Within MACE-MPA-0 (machine-learned potential), PbCu2O3 (Cmmm, no. 65) is found to have an enthalpy of formation of -0.8 eV/atom.
Within r2SCAN meta-GGA, Ca2LaAuSe4 (Cmmm, no. 65) is found to have an enthalpy of formation of -1.7 eV/atom.
Within MACE-MPA-0 (machine-learned potential), Cr3W3Ge2 (R32, no. 155) is found to have an enthalpy of formation of 0.0 eV/atom.
Within PET-OMat-S (machine-learned potential), MnAg4Sn (R3m, no. 160) is found to have an enthalpy of formation of 0.2 eV/atom.
SrCr2O5 (P21/m, no. 11) was studied in rMS-RPBEl (remark: doubtful: it includes the strain energy of another functional's geometry), where its enthalpy of formation equals -2.0 eV/atom.
CsMnC3N3 (Fm-3m, no. 225) was studied in DFT-LDA (remark: doubtful: it includes the strain energy of another functional's geometry), where its enthalpy of formation equals -0.3 eV/atom.
RbKNaSb (P63mc, no. 186) was studied in DFT (PBEsol), where its enthalpy of formation equals -0.4 eV/atom.
Within r2SCAN meta-GGA, CdMg7S6Se2 (P3m1, no. 156) is found to have an enthalpy of formation of -1.5 eV/atom.